DFT results

crystal	space group	system	method	remark	result
intermetallic Y₃Al (1 1 1) surface	Pm3̄m	film 5.4 angstroms in thickness	r2SCAN meta-GGA	-	mean distance to the nearest neighbour 3.153 Å; distance between the film's outermost nuclei 2.867 Å; shortest distance between two atoms 3.153 Å
nickel vanadium fluoride NiV₂F₁₂	P1̄	free-standing 2D crystal, 2-layer-thick film	r2SCAN+rVV10	-	mean distance to the nearest neighbour 1.791 Å; height between the outermost atoms 15.01 Å; mean spacing of the layers 8.045 Å
intermetallic Co₂PtNi₈ (1 0 0) surface	C2/m	film 18.4 angstroms in thickness	DFT (PBEsol)	-	mean distance to the nearest neighbour 2.407 Å; distance between the film's outermost nuclei 17.54 Å; shortest distance between two atoms 2.313 Å
lanthanum platinum nitride La₂PtN₂	I4/mmm	(0 0 1) slab, film 12.6 angstroms in thickness	r2SCAN meta-GGA	-	mean distance to the nearest neighbour 2.268 Å; distance between the film's outermost nuclei 10.62 Å; shortest distance between two atoms 2.104 Å
Ba8Mg	I4/mmm	(110) surface, 10.1 Å film	r2SCAN meta-GGA	-	mean distance to the nearest neighbour 4.033 Å; distance between the film's outermost nuclei 7.237 Å; shortest distance between two atoms 3.682 Å
europium nickel germanide EuNiGe₃	I4mm	(1 0 0) slab, film 6.4 angstroms in thickness	DFT (PBEsol)	-	mean distance to the nearest neighbour 2.481 Å; distance between the film's outermost nuclei 4.474 Å; shortest distance between two atoms 2.265 Å
intermetallic AgCu₂Al₂ (1 0 0) surface	P4/mbm	film 3.6 angstroms in thickness	r2SCAN meta-GGA	-	mean distance to the nearest neighbour 2.520 Å; distance between the film's outermost nuclei 2.463 Å; shortest distance between two atoms 2.485 Å
vanadium monosulfide (0 1 0) surface	Pnma	film 4.7 angstroms in thickness	r2SCAN meta-GGA	-	mean distance to the nearest neighbour 2.257 Å; distance between the film's outermost nuclei 3.630 Å; shortest distance between two atoms 2.199 Å
Ga3AlAs2Sb2	Cm	(010) surface, 10.5 Å film	r2SCAN meta-GGA	-	mean distance to the nearest neighbour 2.496 Å; distance between the film's outermost nuclei 9.211 Å; shortest distance between two atoms 2.420 Å
lead hafnium ruthenium oxide Pb₂HfRuO₆	I4/m	(1 0 0) slab, film 5.6 angstroms in thickness	r2SCAN meta-GGA	-	mean distance to the nearest neighbour 2.014 Å; distance between the film's outermost nuclei 4.906 Å; shortest distance between two atoms 1.695 Å
TaPt	Pmma	(001) surface, 9.9 Å film	r2SCAN meta-GGA	-	mean distance to the nearest neighbour 2.749 Å; distance between the film's outermost nuclei 7.902 Å; shortest distance between two atoms 2.725 Å
α-cristobalite aluminium phosphate	-	-	r2SCAN meta-GGA	doubtful	mean distance to the nearest neighbour 1.559 Å; shortest distance between two atoms 1.522 Å
In3GaP3Sb	Amm2	(010) surface, 20.9 Å film	HSE06 hybrid DFT	-	mean distance to the nearest neighbour 2.501 Å; distance between the film's outermost nuclei 21.01 Å; shortest distance between two atoms 2.362 Å
SrCuRhSb2	P4/nmm	(100) surface, 6.8 Å film	r2SCAN meta-GGA	-	mean distance to the nearest neighbour 2.721 Å; distance between the film's outermost nuclei 5.023 Å; shortest distance between two atoms 2.557 Å
intermetallic ScPtNiGa (112̄0) surface	P6̄m2	film 10.4 angstroms in thickness	r2SCAN meta-GGA	-	mean distance to the nearest neighbour 2.528 Å; distance between the film's outermost nuclei 8.320 Å; shortest distance between two atoms 2.409 Å
intermetallic Ti₂Mo₂Rh (1 1 0) surface	I4/mmm	film 4.4 angstroms in thickness	r2SCAN meta-GGA	-	mean distance to the nearest neighbour 2.497 Å; distance between the film's outermost nuclei 2.125 Å; shortest distance between two atoms 2.461 Å
intermetallic HfTa₂Al₂	-	(100)-oriented film, thickness: approx. 11 Å, indexing: ordered cell, substitution: Mg for outermost Al	DFT (PBEsol)	-	mean distance to the nearest neighbour 2.688 Å; height between the outermost atoms 9.803 Å; distance from a replaced site to the nearest atom of the rest of the film 2.744 Å
intermetallic AgCu₂ (1 1 0) surface	I4/mmm	film 7.7 angstroms in thickness	r2SCAN meta-GGA	-	mean distance to the nearest neighbour 2.491 Å; distance between the film's outermost nuclei 6.059 Å; shortest distance between two atoms 2.400 Å
intermetallic Co₄Ga₃Al (1 1 0) surface	P4/mmm	film 4.0 angstroms in thickness	DFT (PBEsol)	-	mean distance to the nearest neighbour 2.468 Å; distance between the film's outermost nuclei 2.540 Å; shortest distance between two atoms 2.444 Å
indium tin selenide InSn₃Se₄	P4/mmm	(1 1 0) slab, film 5.9 angstroms in thickness	r2SCAN meta-GGA	-	mean distance to the nearest neighbour 2.713 Å; distance between the film's outermost nuclei 3.081 Å; shortest distance between two atoms 2.667 Å
lanthanum zirconium niobium nitride LaZrNbN₃	P2₁/m	(0 1 0) slab, film 9.9 angstroms in thickness	r2SCAN meta-GGA	-	mean distance to the nearest neighbour 2.166 Å; distance between the film's outermost nuclei 8.735 Å; shortest distance between two atoms 1.999 Å
pyrite palladium pernitride (0 0 1) surface	Pa3̄	film 9.7 angstroms in thickness	DFT (PBEsol)	-	mean distance to the nearest neighbour 1.493 Å; distance between the film's outermost nuclei 11.07 Å; shortest distance between two atoms 1.220 Å
intermetallic Hf₄Fe (1 0 0) surface	I4/m	film 11.5 angstroms in thickness	r2SCAN meta-GGA	-	mean distance to the nearest neighbour 2.671 Å; distance between the film's outermost nuclei 10.47 Å; shortest distance between two atoms 2.551 Å
BaAuO2	P63/mmc	(11-20) surface, 8.4 Å film	r2SCAN meta-GGA	-	mean distance to the nearest neighbour 2.077 Å; distance between the film's outermost nuclei 6.179 Å; shortest distance between two atoms 1.885 Å